Task: estimate the LAK on r²SCAN geometries result for an In atom (neighbours O at 2.04, 2.12, 2.23, 2.25 and 2.46 Å; H at 1.96 Å; nearest metal Ga at 3.00 Å; 1.96 Å from the defect) at interstitial H (charge -1; as H on metal; nearest metals In at 2.0 Å, In at 2.0 Å, In at 2.8 Å, In at 2.9 Å and In at 3.0 Å) in non-crystalline In–Ga–Zn oxide with [In]:[Ga]:[Zn] = 3:1:1 (remark: such values missed their lab check, which had only other elements; a learned potential made the glass; usually not the lowest form at this charge; includes a lasting rearrangement of the glass; the sign means little, as η is near 1).
Answer: quadrupole coupling constant C_Q of ¹¹⁵In -279 MHz and electric field gradient asymmetry parameter 0.97

Q: What does LAK on r²SCAN geometries give for an In atom (bonded to 6 O; 3.77 Å from the defect) at an O vacancy (charge 0; the missing O was bonded to 2 In and 1 Ga; nearest metals In at 1.8 Å, In at 2.3 Å, Ga at 2.6 Å, Ga at 3.0 Å and Ga at 3.3 Å) in non-crystalline In–Ga–Zn oxide with [In]:[Ga]:[Zn] = 3:2:1 (remark: such values missed their lab check, which had only other elements; a learned potential made the glass; it may ionize in a larger cell)?
A: The quadrupole coupling constant C_Q of ¹¹⁵In is -218 MHz.

Task: estimate the r²SCAN with semicore states result for an In atom (bonded to 5 O at 2.07 to 2.27 Å) in amorphous InGaZnO4 (defect-free, quenched sample 6) (remark: such values missed their lab check, which had only other elements; a learned potential made the glass).
Answer: quadrupole coupling constant C_Q of ¹¹⁵In -239 MHz

Q: What does HSE06 on r²SCAN geometries give for an In atom (bonded to 5 O; 3.77 Å from the defect) at an O vacancy holding two H (charge +2; as one H on metal and a hydroxyl; the missing O was bonded to 2 In, 1 Ga and 1 Zn; nearest metals In at 1.6 Å, Ga at 2.4 Å, In at 2.5 Å, Zn at 2.8 Å and In at 3.7 Å) in non-crystalline In–Ga–Zn oxide with [In]:[Ga]:[Zn] = 4:1:1 (remark: such values missed their lab check, which had only other elements; a learned potential made the glass)?
A: The quadrupole coupling constant C_Q of ¹¹⁵In is -243 MHz.

Task: estimate the r²SCAN with semicore states result for an In atom (bonded to 5 O at 2.03 to 2.19 Å) in non-crystalline In–Ga–Zn oxide with [In]:[Ga]:[Zn] = 10:1:1 (pristine, quenched model 3) (remark: such values missed their lab check, which had only other elements; a learned potential made the glass).
Answer: quadrupole coupling constant C_Q of ¹¹⁵In 293 MHz

Task: estimate the DFT (r2SCAN) result for an In atom (bonded to 5 O at 2.04 to 2.17 Å) in non-crystalline In–Ga–Zn oxide with [In]:[Ga]:[Zn] = 2:1:1 (pristine, quenched model 2) (remark: such values missed their lab check, which had only other elements; a learned potential made the glass).
Answer: quadrupole coupling constant C_Q of ¹¹⁵In 223 MHz and electric field gradient asymmetry parameter 0.53

Q: What does LAK on r²SCAN geometries give for an In atom (bonded to 5 O; 2.75 Å from the defect) at an O vacancy holding two H (charge 0; as two H on metals; the missing O was bonded to 1 In and 2 Ga; nearest metals Ga at 1.9 Å, In at 2.4 Å, In at 3.1 Å, Ga at 3.3 Å and Ga at 3.4 Å) in amorphous In-Ga oxide (In:Ga = 1:2) (remark: such values missed their lab check, which had only other elements; a learned potential made the glass; includes a lasting rearrangement of the glass)?
A: The quadrupole coupling constant C_Q of ¹¹⁵In is 101 MHz.

Q: What does HSE06 on r²SCAN geometries give for an In atom (bonded to 6 O; 3.79 Å from the defect) at an O vacancy holding two H (charge 0; as two H on metals; the missing O was bonded to 4 In; nearest metals In at 2.0 Å, In at 2.2 Å, In at 2.3 Å, In at 2.6 Å and In at 3.7 Å) in amorphous In2O3 (a-In2O3) (remark: such values missed their lab check, which had only other elements; a learned potential made the glass)?
A: The quadrupole coupling constant C_Q of ¹¹⁵In is 192 MHz.

Task: estimate the HSE06 on r²SCAN geometries result for an In atom (bonded to 5 O; to 6 O without the defect; 2.67 Å from the defect) at interstitial H (charge -1; as H on metal; nearest metals Zn at 1.7 Å, Zn at 1.8 Å, In at 2.7 Å, Zn at 2.7 Å and Zn at 2.9 Å) in amorphous oxide of In and Zn in the atomic ratio 1:3 (remark: such values missed their lab check, which had only other elements; a learned potential made the glass; usually not the lowest form at this charge).
Answer: quadrupole coupling constant C_Q of ¹¹⁵In -285 MHz

Task: estimate the DFT (r2SCAN) result for an In atom (bonded to 6 O; 2.67 Å from the defect) at interstitial H (charge +1; as a hydroxyl; nearest metals Ga at 2.3 Å, Ga at 2.5 Å, Ga at 2.6 Å, In at 2.7 Å and In at 3.5 Å) in amorphous In-Ga-Zn oxide (In:Ga:Zn = 2:2:1) (remark: such values missed their lab check, which had only other elements; a learned potential made the glass; includes a lasting rearrangement of the glass).
Answer: quadrupole coupling constant C_Q of ¹¹⁵In -183 MHz and electric field gradient asymmetry parameter 0.62

Task: estimate the r²SCAN with semicore states result for an In atom (bonded to 5 O at 2.02 to 2.24 Å) in non-crystalline In–Ga–Zn oxide with [In]:[Ga]:[Zn] = 1:4:1 (pristine, quenched model 1) (remark: such values missed their lab check, which had only other elements; a learned potential made the glass).
Answer: quadrupole coupling constant C_Q of ¹¹⁵In 151 MHz

Q: What does LAK on r²SCAN geometries give for an In atom (bonded to 5 O; 3.60 Å from the defect) at interstitial H (charge +1; as a hydroxyl; nearest metals Zn at 2.4 Å, Zn at 2.5 Å, Zn at 2.6 Å, In at 2.8 Å and In at 3.6 Å) in non-crystalline In–Ga–Zn oxide with [In]:[Ga]:[Zn] = 4:2:3 (remark: such values missed their lab check, which had only other elements; a learned potential made the glass; includes a lasting rearrangement of the glass)?
A: The quadrupole coupling constant C_Q of ¹¹⁵In is -282 MHz.

Q: What does DFT (r2SCAN) give for an In atom (bonded to 4 O; 3.46 Å from the defect) at an O vacancy holding one H (charge +1; as H on metal; the missing O was bonded to 3 In; nearest metals In at 2.0 Å, In at 2.1 Å, In at 2.5 Å, Ga at 3.2 Å and In at 3.5 Å) in amorphous oxide of In and Ga in the atomic ratio 1:1 (remark: such values missed their lab check, which had only other elements; a learned potential made the glass)?
A: The quadrupole coupling constant C_Q of ¹¹⁵In is 299 MHz and the electric field gradient asymmetry parameter is 0.85.

Q: What does HSE06 on r²SCAN geometries give for an In atom (bonded to 5 O at 2.03 to 2.32 Å) in non-crystalline In–Ga–Zn oxide with [In]:[Ga]:[Zn] = 3:1:2 (pristine, quenched model 6) (remark: such values missed their lab check, which had only other elements; a learned potential made the glass)?
A: The quadrupole coupling constant C_Q of ¹¹⁵In is -122 MHz.

Task: estimate the LAK on r²SCAN geometries result for an In atom (bonded to 4 O at 2.00 to 2.11 Å) (the lower in coupling of 2 such) in amorphous In-Ga-Zn oxide (In:Ga:Zn = 2:1:2) (defect-free, quenched sample 1) (remark: such values missed their lab check, which had only other elements; a learned potential made the glass).
Answer: quadrupole coupling constant C_Q of ¹¹⁵In -250 MHz

Task: estimate the LAK on r²SCAN geometries result for an In atom (bonded to 5 O; 3.45 Å from the defect) at interstitial H (charge -1; as H on metal; nearest metals Zn at 1.6 Å, Zn at 1.8 Å, Zn at 2.3 Å, Zn at 3.1 Å and In at 3.3 Å) in amorphous oxide of In and Zn in the atomic ratio 1:2 (remark: such values missed their lab check, which had only other elements; a learned potential made the glass; usually not the lowest form at this charge; includes a lasting rearrangement of the glass).
Answer: quadrupole coupling constant C_Q of ¹¹⁵In 253 MHz